Computed values

elementary step RuCl2(CO)2* → RuCl2(CO)* + CO* on RuAl(110) with mixed Al/Ru termination by harmonic transition-state theory on rev-vdW-DF2 (remark: this method missed its lab check on barriers; an earlier saddle may be higher) -> log₁₀ of the forward rate constant kf (s⁻¹) at 200 °C 9.7, log₁₀ of the forward rate constant kf (s⁻¹) at 300 °C 10.3, log₁₀ of the forward rate constant kf (s⁻¹) at 400 °C 10.7, log₁₀(k_−1/s⁻¹), reverse step, per site with θ = 1 for each reacting adsorbate, T = 300 °C 9.3